First-principles data

| Formula | Symmetry | Case | Functional | Remark | Result | observed |
|---|---|---|---|---|---|---|
| Gd2Si2O7(01-1) | P-1 | terminated by 3 O over O, from the bulk band edges | HSE06 | - | conduction band minimum below the vacuum level 1.9 eV | - |
| intermetallic SrPtIn | Pnma | v(Sr)^× center, strontium chemical potential at its upper limit | r2SCAN | - | ΔE_f 2.7 eV | - |
| nickel manganese selenide (NiMnSe4) | P2/m | - | r²SCAN+rVV10 | - | exfoliation energy 21.4 meV/Å^2; E_exf per atom 76 meV atom⁻¹; exfoliation energy for a more favorable stacking order 22.6 meV/Å^2; monolayer density of states at the Fermi level 0.25 per eV per atom; VB–CB overlap (monolayer) 0.12 eV | - |
| AlGeO3 | P-31m | H(i) center | r²SCAN with HSE06 band edges | - | unpaired-spin count for q = +1 0.00; unpaired-spin count for q = 0 1; unpaired-spin count for q = -1 0.00 | - |
| Sm(SeO3)Cl | Pnma | Hf(Sm) center, in equilibrium with the competing phases the host would decompose into | r²SCAN with HSE06 band edges | further charges may be stable | formation energy with the Fermi level at midgap 1.83 eV | - |
| CsPO2S(100) | P-1 | terminated by O over CsS | r²SCAN+rVV10 | - | occupied surface-state energy relative to the VBM 0.14 eV; mean tensile surface stress (τ_11 + τ_22)/2 0.2 N/m | - |
| silver zinc indium telluride (AgZnInTe3) | Cm | - | r²SCAN+rVV10 | - | volume 32 Å^3/atom | - |
| cesium nickel bromide (CsNiBr3) | P63/mmc | (10-11) surface, terminated by 0.5 Br (out of 2 Br) over half a plane of Ni, 1.5 Br (out of 2 Br) and CsBr | r²SCAN+U+rVV10 | - | Br surface-atom displacement along the outward normal, referenced to the slab center 0.25 Å | - |
| intermetallic La3Cu(021) | Cmcm | terminated by La over LaCu | r2SCAN | - | vacuum work function 2.7 eV | - |
| zinc nickel oxide (ZnNi4O5) | Immm | (011) surface, terminated by half a plane of Zn over O | r²SCAN+U | - | magnetic moment within the atomic spheres of the uppermost Ni atoms 1.64 Bohr magnetons | - |
| tetragonal rutile SnO2 | - | (v(Sn)–v(O)) defect complex | HSE06 | the host may rearrange around v_O–v_Sn(+1); v_O–v_Sn can rearrange into a lower defect | (1+/1-) defect level above the top of the valence band 1.65 eV; (1+/1-) defect level below the bottom of the conduction band 1.19 eV | - |
| ScNiB4 | Pbam | (100) surface, ending in B over ScNiB2 | r2SCAN | - | B surface-atom displacement along the outward normal, referenced to the slab center -0.27 Å | - |
| fluoroperovskite CsCaF3 | - | Cs(i) center, in the growth environment that most promotes this defect | r²SCAN with HSE06 band edges | further charges may be stable | formation energy with the Fermi level at midgap 1.79 eV | - |
| 4H-SiC | P63mc | interstitial zinc (Zn(i)) diffusion, net charge 0 | HSE06 | - | (0 0 1) in-plane migration barrier 0.85 eV | - |
| MgSi0.125Ge0.875P2 | I-42d | disordered solid solution | HSE06 | - | calculated band gap 2.1 eV | - |
| CdI2-type SnSe2(0001) | - | terminated by Se over Sn, from the bulk band edges | HSE06 | - | conduction band minimum below the vacuum level 5.2 eV | SnSe2 (P-3m1): electron affinity 5.18 eV (n-type) |